Calculated properties

* Ru(0001)-p(2×2)-O (θ = 1/4, hcp sites), Cl atom (in C3H7ClSi; bonded to Si, and to Ru of the surface) of reacted Si(nPr)Cl3 (split into C3H7ClSi (on O and Ru) and 2 × Cl (on Ru)), coverage 0.99 per nm²: PBEsol ΔSCF on r²SCAN+rVV10 geometries (remark: its lab check passed, but had no case like this; other products may be lower) binding energy Eb of the chlorine 2p3/2 level with respect to the Fermi energy after calibration to one experimental line 198.77 eV
* bare α-Al2O3(0001), Cl atom (bonded to Al of the surface) of the adsorbed product of the step HfCl4 → HfCl3* + Cl*, coverage 0.73 per nm²: HSE06 ΔSCF on r²SCAN+rVV10 geometries (remark: its lab check passed, but had no case like this; the product may have lower forms) chlorine 2p3/2 ionisation energy referred to the adsorbate-free surface's vacuum level after calibration against a single measured line 202.63 eV
* pristine copper (111) substrate, Cl atom (bonded to Hf) of intact adsorbed HfCp2Cl2, coverage 1.14 per nm²: PBEsol ΔSCF on r²SCAN+rVV10 geometries (remark: its lab check passed, but had no case like this; the hole is probably overscreened in this small cell; a charge-transfer final state, so the main line may lie higher) binding energy Eb of the chlorine 2p3/2 level with respect to the Fermi energy after calibration to one experimental line 199.02 eV
* hydroxylated m-HfO2(001) at a bridging OH coverage of 7.6 nm⁻², Cl atom (in Cl4Ta; bonded to Ta; one of 2 alike) of the adsorbed product of the step O-H* + TaCl5 → O-TaCl4* + HCl, coverage 0.95 per nm²: HSE06 ΔSCF on r²SCAN+rVV10 geometries (remark: its lab check passed, but had no case like this; the product may have lower forms) chlorine 2p3/2 ionisation energy referred to the adsorbate-free surface's vacuum level after calibration against a single measured line 203.88 eV
* NH2- and H-passivated Si(100)-2×1 (one of each per dimer, NH2 lining one side of the row and H the other), Cl atom (bonded to Si of the surface) of reacted Cl2 (split into Cl (on Si) and Cl (with no bond to the surface)), coverage 0.85 per nm²: r²SCAN ΔSCF on r²SCAN+rVV10 geometries (remark: other products may be lower) chlorine 2p3/2 ionisation energy referred to the adsorbate-free surface's vacuum level after calibration against a single measured line 203.39 eV
* bare cubic TaN(100), distorted, Cl atom (bonded to Ta of the surface) of reacted HCl (split into Cl (on Ta) and H (on Ta)), coverage 0.65 per nm²: PBEsol ΔSCF on r²SCAN+rVV10 geometries (remark: its lab check passed, but had no case like this; the thin slab distorts; the surface is metastable, as it has a lower form; the slab is probably too thin, so it may be 0.4 eV off; other products may be lower) binding energy Eb of the chlorine 2p3/2 level with respect to the Fermi energy after calibration to one experimental line 198.38 eV
* amorphous SiO2 with 4.1 Si-CH3 per nm², Cl atom (bonded to Si of the surface) of reacted ZrCl4 (split into Cl3Zr (on O) and Cl (on Si)), coverage 0.69 per nm²: HSE06 ΔSCF on r²SCAN+rVV10 geometries (remark: its lab check passed, but had no case like this; one small patch, and a learned potential made the glass; other products may be lower) chlorine 2p3/2 ionisation energy referred to the adsorbate-free surface's vacuum level after calibration against a single measured line 204.69 eV
* O(2×1)/Mo(110) with threefold-hollow adsorption at θ_O = 0.5, Cl atom (in Cl3Si; bonded to Si; one of 3 alike) of reacted SiCl4 (split into Cl3Si (on O) and Cl (on Mo)), coverage 0.89 per nm²: PBEsol ΔSCF on r²SCAN+rVV10 geometries (remark: its lab check passed, but had no case like this; other products may be lower) binding energy Eb of the chlorine 2p3/2 level with respect to the Fermi energy after calibration to one experimental line 200.21 eV
* pristine RuAl(110), Cl atom (bonded to Al and 2 Ru of the surface; one of 2 alike) of reacted WCl5 (split into Cl3W (on Al and Ru) and 2 × Cl (on Al and Ru)), coverage 1.00 per nm²: r²SCAN ΔSCF on r²SCAN+rVV10 geometries (remark: its lab check passed, but had no case like this; other products may be lower) binding energy Eb of the chlorine 2p3/2 level with respect to the Fermi energy after calibration to one experimental line 198.88 eV
* pristine iridium (111) substrate, Cl atom (bonded to 3 Ir of the surface) of reacted SiMe3Cl (split into C3H9Si (on Ir) and Cl (on Ir)), coverage 0.98 per nm²: r²SCAN ΔSCF on r²SCAN+rVV10 geometries (remark: its lab check passed, but had no case like this; other products may be lower) binding energy Eb of the chlorine 2p3/2 level with respect to the Fermi energy after calibration to one experimental line 198.78 eV
* β-Si3N4(10-10) with 4.5 NH2 and 4.5 NH per nm², Cl atom (no bond to the surface; accepting 3 H bonds from N) of reacted HCl (split into Cl (with no bond to the surface) and H (on N)), coverage 0.76 per nm²: r²SCAN ΔSCF on r²SCAN+rVV10 geometries (remark: its lab check passed, but had no case like this; other products may be lower) chlorine 2p3/2 ionisation energy referred to the adsorbate-free surface's vacuum level after calibration against a single measured line 201.39 eV
* pristine rhodium (111) substrate, Cl atom (bonded to Nb, and to Rh of the surface; one of 2 alike) of intact adsorbed NbCl5, coverage 1.01 per nm²: RPBE ΔSCF on r²SCAN+rVV10 geometries (remark: its lab check passed, but had no case like this; at best metastable, as a reacted form is lower) binding energy Eb of the chlorine 2p3/2 level with respect to the Fermi energy after calibration to one experimental line 198.60 eV